Computed values

1. PS₃F in #7: PET-MAD-S 1.6+D3(BJ) (machine-learned potential) formation energy per atom -0.81 eV per atom
2. BaBi₂Sc₂O₇ in #155: HSE lattice constant a 5.851 Å, cell length c 24.92 Å, ρ_calc 5.105 g cm⁻³, average nearest-neighbor distance ⟨d_NN⟩ 2.053 Å
3. Cu2SiSeS2 in Cc: PET-OMAD-S (machine-learned potential) bulk modulus K 84 GPa
4. HfTiRh₆In₄ in #38, (001) in-plane biaxial strain of -2%: GGA-PBEsol calculated E_g 0.00 eV